First-principles data

Compound & Space group & System & Method & Remark & Result \\
\hline
Mo & Im-3m, cubic & isolated 1.1 nm thick (100) slab, 7-atomic-layer slab, ordered H adsorption on the top side at a coverage of 10.1 × 10¹⁴ atoms/cm², conduction along [001] at 300 K & PBEsol on rescaled r2SCAN geometries & not checked against measurements & ballistic conductance per width 13.6 G₀/nm; ballistic conductance per cross-sectional area 0.962 ×10¹⁵ S/m²; ratio to the bulk's ballistic conductance per area 0.733; ratio to the bulk's conductivity (at the same constant relaxation time) 0.402 \\
Cu & Fm-3m, cubic & isolated 2.32 nm thick (100) slab, 13 monolayers, 300 K, transport along [011] & PBEsol on rescaled r2SCAN geometries & not checked against measurements & ballistic conductance per width 34.3 G₀/nm; ballistic conductance per cross-sectional area 1.15 ×10¹⁵ S/m²; ratio to the bulk's ballistic conductance per area 0.969; ratio to the bulk's conductivity (at the same constant relaxation time) 0.921 \\
Mo1 P1 & P-6m2, hexagonal & isolated 1.75 nm thick (0001) slab, 11-atomic-layer slab, Mo termination on both surfaces, ordered O overlayer adsorbed on the upper one at a coverage of 5.5 atoms/nm², 300 K, current ∥ [1-100] & PBEsol on rescaled r2SCAN geometries & not checked against measurements & ballistic conductance per width 12.6 G₀/nm; ballistic conductance per cross-sectional area 0.562 ×10¹⁵ S/m²; ratio to the bulk's ballistic conductance per area 0.907; ratio to the bulk's conductivity (at the same constant relaxation time) 0.572; ratio to the clean film's ballistic conductance (along the same crystal direction) 0.889 \\
Ir & Fm-3m & free-standing 0.39 nm thick (100) film, 2 atomic layers, 300 K, current along [001] & PBEsol on rescaled r2SCAN geometries & not checked against measurements; the relaxation wasn't fully converged; functionals differ widely on its moments & ballistic conductance per width (Fermi level shifted by -0.2 eV) 12.6 G₀/nm; ballistic conductance per width (Fermi level shifted by -0.1 eV) 12.4 G₀/nm; ballistic conductance per width (Fermi level shifted by +0.1 eV) 11.9 G₀/nm; ballistic conductance per width (Fermi level shifted by +0.2 eV) 10.0 G₀/nm \\
Al1 Ru1 & Pm-3m, cubic & isolated 0.75 nm thick (100) slab, 5 atomic layers, Al-terminated on both sides, T = 300 K, transport along [011] & r²SCAN & not checked against measurements & ballistic conductance per width 4.58 G₀/nm; ballistic conductance per cross-sectional area 0.476 ×10¹⁵ S/m²; ratio to the bulk's ballistic conductance per area 0.349; ratio to the bulk's conductivity (at the same constant relaxation time) 0.454 \\
Al1 Ni1 & Pm-3m, cubic & isolated 1.82 nm thick (110) slab, 9-atomic-layer slab, ordered O adsorption on the top side at a coverage of 8.6 × 10¹⁴ atoms/cm², conduction along [1-10] at 300 K & r²SCAN & not checked against measurements & ballistic conductance per width (Fermi level shifted by -0.2 eV) 12.5 G₀/nm; ballistic conductance per width (Fermi level shifted by -0.1 eV) 13.1 G₀/nm; ballistic conductance per width (Fermi level shifted by +0.1 eV) 13.5 G₀/nm; ballistic conductance per width (Fermi level shifted by +0.2 eV) 13.3 G₀/nm \\
Ru & P6$_{3}$/mmc, hexagonal & isolated 1.07 nm thick (0001) slab, 5-atomic-layer slab, ordered N adsorption on the top side at a coverage of 7.9 × 10¹⁴ atoms/cm², conduction along [11-20] at 300 K & r²SCAN & not checked against measurements & ballistic conductance per width (Fermi level shifted by -0.2 eV) 16.4 G₀/nm; ballistic conductance per width (Fermi level shifted by -0.1 eV) 16.5 G₀/nm; ballistic conductance per width (Fermi level shifted by +0.1 eV) 16.5 G₀/nm; ballistic conductance per width (Fermi level shifted by +0.2 eV) 17.3 G₀/nm \\
Rh & Fm-3m, cubic & isolated 1.33 nm thick (100) slab, 7 monolayers, 300 K, transport along [011] & PBEsol + non-self-consistent spin-orbit coupling on rescaled r2SCAN geometries & not checked against measurements & ballistic conductance per width (Fermi level shifted by -0.2 eV) 30.2 G₀/nm; ballistic conductance per width (Fermi level shifted by -0.1 eV) 29.4 G₀/nm; ballistic conductance per width (Fermi level shifted by +0.1 eV) 29.3 G₀/nm; ballistic conductance per width (Fermi level shifted by +0.2 eV) 29.6 G₀/nm \\
Co1 Si2 & Fm-3m, cubic & isolated 0.38 nm thick (110) slab, 2 monolayers, 300 K, transport along [1-10] & RPBE on rescaled r2SCAN geometries & not checked against measurements & ballistic conductance per width (Fermi level shifted by -0.2 eV) 4.90 G₀/nm; ballistic conductance per width (Fermi level shifted by -0.1 eV) 4.42 G₀/nm; ballistic conductance per width (Fermi level shifted by +0.1 eV) 3.57 G₀/nm; ballistic conductance per width (Fermi level shifted by +0.2 eV) 3.19 G₀/nm \\